Computed values

We ran HSE06 hybrid DFT on a Sb$_{Al}$ center in alpha-aluminum(III) oxide [R$\bar{3}$c] (charge +1, spin 1/2, about C3 symmetry, nucleus: Sb with 6 O at 2.03 to 2.11 Å, part of the defect and with the most spin) (remark: this charge is never the stable one; the isotropic part lacks core polarization) and found that its isotropic ¹²¹Sb hyperfine coupling a is 17241 MHz and its axial ¹²¹Sb hyperfine coupling b (A∥ = a + 2b) is 52.0 MHz. We ran DD-PBE0 on HSE06 geometries on a Sb$_{Ga}$ center in hexagonal gallium mononitride (charge +1, spin 1/2, about C3v symmetry, nucleus: Sb with 4 N at 2.07 to 2.12 Å, part of the defect, 2.12 Å from the atom with the most spin) (remark: the isotropic part lacks core polarization) and found that its isotropic ¹²¹Sb hyperfine coupling a is 9708 MHz and its axial ¹²¹Sb hyperfine coupling b (A∥ = a + 2b) is -4.32 MHz. When a Sb$_{N}$ center in β-trisilicon tetranitride (charge -1, spin 1/2, on the N site with 3 Si at a mean 1.74 Å, about Cs symmetry, nucleus: Sb with 3 Si at 2.36 to 2.39 Å, part of the defect, 2.36 Å from the atom with the most spin) is calculated with PBEsol on HSE06 geometries (remark: this charge is never the stable one; the isotropic part lacks core polarization; in a test radical the isotropic part was over 25% off the all-electron value), the isotropic ¹²¹Sb hyperfine coupling a is -29.1 MHz and the axial ¹²¹Sb hyperfine coupling b (A∥ = a + 2b) is -1.98 MHz. When a Sb$_{Si}$ center in alpha-quartz silicon(IV) oxide [P3$_{2}$21] (charge 0, spin 1/2, about C1 symmetry, nucleus: Sb with 4 O at 1.90 to 1.99 Å, part of the defect and with the most spin) is calculated with r2SCAN on HSE06 geometries (remark: the isotropic part lacks core polarization; in a test radical the isotropic part was over 25% off the all-electron value), the isotropic ¹²¹Sb hyperfine coupling a is 9829 MHz and the axial ¹²¹Sb hyperfine coupling b (A∥ = a + 2b) is 133 MHz. When C on Si's site next to Sb on Si's site in diamond cubic Si [Fd-3m] (charge 0, spin 1/2, about C3v symmetry, nucleus: Sb with 3 Si at 2.57 to 2.58 Å and 1 C at 2.58 Å, part of the defect, 2.58 Å from the atom with the most spin) is calculated with r2SCAN on HSE06 geometries (remark: the isotropic part lacks core polarization; in a test radical the isotropic part was over 25% off the all-electron value), the isotropic ¹²¹Sb hyperfine coupling a is 2813 MHz and the axial ¹²¹Sb hyperfine coupling b (A∥ = a + 2b) is 36.5 MHz.